Computed values

crystal	symmetry	method	calculated band gap [eV]
rhombohedral Mg2Ni3Si	#166	HSE06	0.00